Calculated properties

With r²SCAN+U, we obtain for ZnCo3O7 (space group R-3) a magnetic moment of 0.00 Bohr magnetons per atom.